Simulation summary

At the MACE-MPA-0 (machine-learned potential) level, Al substituting for Ge in Fe2CoGe in F-43m (1 in 8) shows a substitution energy of -0.70 eV.

According to PET-MAD-S 1.6 (machine-learned potential), MgIrZn2 in I-4m2 (remark: without LO-TO splitting) has a top optical phonon of 320 cm⁻¹.